DFT results

Calculations on *Ta(NH$_3$)Br → *Ta(HBr)(NH$_2$) on ε-TaN(10-11) (N-terminated) with harmonic transition-state theory on r2SCAN+rVV10//rev-vdW-DF2 (remark: the same calculation in rev-vdW-DF2 missed its lab check on barriers) yield a log10 k$_f$(200 °C) in s⁻¹ of -7.3, a log10 k$_f$(300 °C) in s⁻¹ of -3.7, a log10 k$_f$(400 °C) in s⁻¹ of -1.1 and a log10 of the reverse rate constant in s⁻¹ at 300 °C of 9.7.
With harmonic transition-state theory on optB88-vdW//rev-vdW-DF2, we obtain for the reaction Zn(Me-amd)* → Zn* + Me-amd* on Ir(111) (Me-amd: N,N'-dimethylacetamidinate) (remark: the same calculation in rev-vdW-DF2 missed its lab check on barriers; no saddle was found on the path) a log10 k$_f$(200 °C) in s⁻¹ of 13.0, a log10 k$_f$(300 °C) in s⁻¹ of 13.1, a log10 k$_f$(400 °C) in s⁻¹ of 13.1 and a log₁₀(k_−1/s⁻¹), reverse step, per site with θ = 1 for each reacting adsorbate, T = 300 °C of 9.8.
Calculations on the decomposition of surface-bound Mo(PF$_3$)$_3$ to surface-bound Mo(PF$_3$)$_2$ and PF$_3$ on silicon-terminated tetragonal MoSi$_2$(112) with harmonic transition-state theory on rev-vdW-DF2 (remark: this method missed its lab check on barriers) yield a log10 k$_f$(200 °C) in s⁻¹ of 4.8, a log10 k$_f$(300 °C) in s⁻¹ of 6.4, a log10 k$_f$(400 °C) in s⁻¹ of 7.5 and a log₁₀(k_−1/s⁻¹), reverse step, per site with θ = 1 for each reacting adsorbate, T = 300 °C of 7.8.
With harmonic transition-state theory on RPBE//rev-vdW-DF2, we obtain for the reaction Ru(Me-amd)* → Ru(CH3NC(CH3)NCH2)* + H* on Ru(10-11) (Me-amd: N,N'-dimethylacetamidinate) a log10 k$_f$(200 °C) in s⁻¹ of 11.7, a log10 k$_f$(300 °C) in s⁻¹ of 12.1, a log10 k$_f$(400 °C) in s⁻¹ of 12.3 and a log₁₀(k_−1/s⁻¹), reverse step, per site with θ = 1 for each reacting adsorbate, T = 300 °C of 4.8.